The removal of one surface atom as GeCl(g) on H-capped Ge(100)-(2×1) dimer surface, one H per dimer atom, after Cl substitution of 0.8 H per square nanometre (1.28 nm² surface cell) was studied in rev-vdW-DF2//r²SCAN+rVV10 (remark: not checked against measurements; an upper bound), where its energy of removal at the most favourable site found, using surface ligands where any are needed equals 4.39 eV. Within r2SCAN, interstitial Zn at the Ga core of the 30° Shockley partial in GaP (F-43m) (Burgers vector 1/6⟨112⟩, line along ⟨110⟩, glide plane (111), core structure: glide set, with its core atoms paired along the line, one defect per 15.4 Å of line) (remark: not checked against measurements) is found to have a +2/0 charge-state transition energy at the dislocation core, referenced to the bulk valence band edge of 0.82 eV and a Fermi level above the bulk VBM at which the defect in the bulk changes between charge states +2 and 0 of 0.95 eV. An In atom (bonded to 5 O at 2.08 to 2.31 Å) in amorphous 2:3:1 indium-gallium-zinc oxide (undefected host, quenched structure no. 8) was studied in r2SCAN (remark: such values missed their lab check, which had only other elements; a learned potential made the glass), where its ¹¹⁵In quadrupolar coupling constant C_Q equals -182 MHz and its asymmetry parameter of the nuclear quadrupole interaction equals 0.36. in-plane diffusion of O in the Σ3 (111)/[11̄0] symmetric tilt GB of BCC Ta was studied in PBEsol (remark: the same calculation in r2SCAN missed its lab check), where its diffusion barrier of interstitial O along [11̄0] equals 1.81 eV and its diffusion barrier of interstitial O along [112̄] equals 1.81 eV. Within r²SCAN+rVV10, a C atom (bonded to 2 H, O and C; one of 4 alike) of intact adsorbed Si(OEt)4 on clean NiSi(010) surface (indexed in Pnma with b as the shortest axis) (0.44 nm⁻² coverage) (remark: the thin slab distorts; the surface is metastable, as it has a lower form) is found to have a min. C-H bond distance of 1.09 Å, a length of the longest carbon–hydrogen bond of 1.10 Å, a r(C-O) of 1.46 Å, a d_C-C of 1.51 Å and a vertical position with respect to the top non-H surface atom prior to adsorption of 2.9 Å. the W(C₆H₆)₂/O₂ process for W, W(C₆H₆)₂(g) + 6 O₂(g) → W(s) + 12 CO(g) + 6 H₂(g) was studied in ωB97M-V with measured sublimation enthalpies (remark: this method missed its lab check), where its reaction enthalpy at 298 K equals -17.52 eV. Within optB88-vdW//rev-vdW-DF2, the reaction Mo((CH3)3CN)2Cl2* → Mo((CH3)3CN)2Cl* + Cl* on Mo(110) precovered with 2.3 (CH3)3CN per nm² (surface cell area 1.75 nm²) (remark: the same calculation in rev-vdW-DF2 missed its lab check on clean surfaces' barriers; the saddle has no imaginary mode on a rigid slab; the clean surface's value is doubtful) is found to have a change in apparent activation energy relative to the clean surface, both measured from the gas phase of 1.86 eV. Within B3LYP-D4/C-PCM, the second transition state in the aqueous oxidation of the Si-Ge bond of SiH2(OH)-GeH3 (a cluster model of SiGe) by peracetic acid with HF (3 further explicit waters, etchant at 1 mol/L, its parts already together, multistep oxidation; at this point: Si-O forms and H transfer) is found to have a Si(central)–Ge(leaving) bond length of 2.421 Å, an absolute value of the imaginary frequency of 190 cm-1, a Si-O distance (forming bond) of 2.222 Å and a forming bond–leaving group bond angle of 79 deg. [Ge(OH)₆]²⁻(aq) + C₃H₆O₃(aq) ⇌ [Ge(C₃H₄O₃)(OH)₄]²⁻(aq) + 2 H₂O (ligand, in any protonation state: L-lactate) was studied in r²SCAN-D4/SMD//B3LYP-D4 with 12 explicit outer waters (remark: not checked against measurements, and ωB97M-V/SMD's mean absolute error on binding constants is 2.5 log units), where its log10 equilibrium constant (25 °C) equals 10.2. An O atom (bonded to 1 Ga and 3 Zn; 3.22 Å from the defect) at interstitial H (charge -1; as a hydroxyl; nearest metals Ga at 2.5 Å, Zn at 2.5 Å, Zn at 2.6 Å, Ga at 2.7 Å and In at 2.9 Å) in amorphous In-Ga-Zn oxide (In:Ga:Zn = 1:3:2) was studied in r2SCAN (remark: such values missed their lab check; a learned potential made the glass; metals trap two of the electrons, and in HSE06 such forms are almost never as stable as charge +1; includes a lasting rearrangement of the glass), where its C_Q(¹⁷O) equals -2.67 MHz and its asymmetry parameter of the nuclear quadrupole interaction equals 0.89. F trapped at a vacancy of N in VN (P-6m2) (F next to 6 V and 8 N, including the vacancy's formation, F taken from HF with release of H2, removed N referred to the pure element) was studied in RPBE on rescaled r²SCAN geometries (remark: not checked against measurements), where its heat of solution without zero-point correction equals 3.03 eV and its solution energy with zero-point vibrational energy (ZPVE) evaluated at the r2SCAN level equals 2.99 eV. Within LAK on r²SCAN geometries, InAlP₂ in the P-4m2 structure with 12.5% Ge occupancy of the In sublattice (1.4×10²¹ cm⁻³) (neutral dopants arranged periodically in an ordered alloy, fixed undoped r2SCAN cell, without spin-orbit interaction) (remark: not checked against measurements) is found to have a theoretical energy gap of the pure host crystal of 2.325 eV. An O atom (neighbours Ga at 1.85 Å (which has 5 O), Ga at 1.94 Å (5 O), Ga at 1.97 Å (5 O)) in Ga-Zn-O in the amorphous phase (Ga:Zn at. ratio 2:1) (defect-free, melt-quenched sample 2, broadened by 1 eV, energy scale aligned to the experimental peak of ZnO) was studied in r²SCAN with a full core hole (remark: such values missed their lab check; a learned potential made the glass), where its oxygen K-edge photoabsorption onset (defined by σ reaching 0.25 Mb) equals 532.49 eV, its normalized first moment of the O K-edge XAS spectrum over 528–548 eV equals 538.94 eV, its energy of the 1st of 3 peaks in the oxygen K-edge X-ray absorption spectrum equals 534.0 eV, its hν at the 2nd of 3 O K-edge absorption maxima equals 539.4 eV and its energy of the 3rd of 3 peaks in the O K-edge XAS spectrum equals 542.6 eV. Within DD-r²SCAN, Li on the Ga site neighboring Ge on the Ga site in wurtzite GaN (N↑ − N↓ equivalent to 2 μB at q = +1 and 1 μB at q = 0) is found to have a transition level ε(+/0) measured from the VBM of 0.53 eV and a transition level ε(+/0) measured down from the CBM of 3.16 eV. Within PBEsol ΔSCF on r²SCAN+rVV10 geometries, an N atom (in C2H6N; bonded to 2 C, and to Si of the surface) of reacted Sn(NMe2)4 (split into C6H18N3Sn (on Ge and Si) and C2H6N (on Si)) on bare Si₀.₅Ge₀.₅(100) in the p(2×2) buckled-dimer reconstruction (0.82 nm⁻² coverage) (remark: not checked against measurements; one random arrangement of the alloy; other products may be lower) is found to have a N 1s core-level shift relative to N bonded to 2 C and Sn in gas-phase Sn(NMe2)4 of -0.26 eV. Si on a lattice site neighboring B on a lattice site in diamond (C) (charge +1, C3v symmetry, atom: the defect's B, with 3 C and 1 Si as neighbours) was studied in RPBE at r²SCAN's lattice, where its Einstein frequency along the stiffest axis (all other atoms fixed) equals 1025 cm-1. An ordered monolayer of the carboxylic acid C8H8O2 (R-COOH → RCOO* + ½ H2, R = benzyl) on pristine Co(0001) (grafting density 4.76 molecules/nm², 2 per simulation cell) was studied in r²SCAN+rVV10 on rev-vdW-DF2 geometries (remark: not checked against measurements; uncertain by about 0.2 μB), where its spin moment of the ferromagnetic slab after coating minus that before equals 0.3 μB per molecule. Within r2SCAN, Sb-substituted Si site at the tetragonal MoSi₂(110)–bcc Ta(110) coincidence-lattice interface (most stable solute site, one solute atom every 1.06 nm², 3:7 match of surface cells, rotated 24.7°, Ta strained 1.4% and -3.1% in-plane) (remark: an idealized interface, with no sites tried inside the Ta) is found to have a minimum Sb-Mo distance from the solute of 2.63 Å, a minimum Sb-Si distance from the solute of 2.67 Å, a minimum Sb-Ta distance from the solute of 2.73 Å, a Bader charge on the Sb solute atom of -0.33 e and a Voronoi volume V_V of solute Sb of 15.4 Å3. Within r²SCAN+rVV10, MeOH adsorbed on fluorinated α-Al2O3(0001), with 5.1 terminal F and 5.1 bridging F per nm² (coverage 0.73 per nm², intact) (remark: a bond of the surface opens) is found to have a d_min(O_ads-Al_surf) of 1.87 Å, a shortest H-bond distance r(H···F), adsorbate O-H donor of 1.68 Å, a largest change in C–O bond distance upon adsorption of 0.048 Å, a largest change in O–H bond distance upon adsorption of 0.018 Å and a largest change in C–H bond distance upon adsorption of -0.012 Å. Within harmonic transition-state theory on r²SCAN+rVV10//rev-vdW-DF2, Rh(cycloocta-1,5-diene)(C5H5)_ads → Rh(cyclo[CH₂CH₂CHCHCH₂CHCHCH])(C5H5)_ads + H_ads on the (211) facet of rhodium (cod: 1,5-cyclooctadiene) (remark: the same calculation in rev-vdW-DF2 missed its lab check on barriers; an adsorbate's ring lies on the surface, and has nearly left its metal; the slab's lower magnetic state isn't used) is found to have a log10(k_1/s⁻¹), forward step, T = 200 °C of 9.6, a log10(k_1/s⁻¹), forward step, T = 300 °C of 10.2, a log10(k_1/s⁻¹), forward step, T = 400 °C of 10.6 and a log10 k_b (s⁻¹ per site, unit coverages) at 300 °C of -2.4. An In atom (bonded to 5 O; 3.74 Å from the defect) at an O vacancy (charge 0; the missing O was bonded to 1 In and 3 Zn; nearest metals Zn at 1.5 Å, Zn at 1.6 Å, Zn at 1.6 Å, In at 2.4 Å and Zn at 3.6 Å) in amorphous 1:1:4 indium-gallium-zinc oxide was studied in LAK on r²SCAN geometries (remark: such values missed their lab check, which had only other elements; a learned potential made the glass), where its ¹¹⁵In quadrupolar coupling constant C_Q equals 152 MHz. Within HSE06 ΔSCF on r²SCAN geometries, Nb on W's site next to interstitial H in 2H-WS2 (P63/mmc) (2H polytype, at the measured lattice, charge 0, atom: Nb with 1 H at 1.90 Å and 6 S at 2.43 to 2.47 Å, part of the defect) (remark: such values missed their lab check, which had only other elements) is found to have a Nb 3d XPS chemical shift vs. Nb on the W site (q = -1) of 0.83 eV. the reaction Ni(iPr-amd)2(g) + 2 Al(CH3)2Cl(g) + 1/2 H2(g) → NiAl(s) + Al(CH3)Cl2(g) + 2 CH3CH(CH3)NC(CH3)NC(CH3)CH3(g) + 3 CH4(g) (iPr-amd: N,N'-diisopropylacetamidinate) was studied in ωB97M(2) with measured sublimation enthalpies and rev-vdW-DF2's formation energy of the solid (remark: the same calculation in ωB97M-V missed its lab check), where its reaction enthalpy at 298 K equals -1.96 eV. the reactant-complex minimum on the gas-phase potential energy surface for the protolysis RhCl(PF₃)₂ + HN(CH₃)₂ → Rh(N(CH₃)₂)(PF₃)₂ + HCl (spin-zero state) was studied in PW6B95-D3(BJ)//ωB97X-D3(BJ) (remark: not checked against measurements), where its enthalpy minus the summed enthalpies of the isolated reactants, all at 298 K equals -160.0 kJ mol⁻¹.